Calculated properties

Task: estimate the MACE-MPA-0 (machine-learned potential) result for Ti$_2$Rh$_2$ZnGa (C2/m, #12).
Answer: formation energy from the elements -0.6 eV per atom

Q: What does r2SCAN meta-GGA give for La$_2$Ni$_3$MnSn$_4$ (P$\bar{4}$m2, #115) (remark: not the ground state)?
A: The theoretical E$_{gap}$ is 0.0 eV.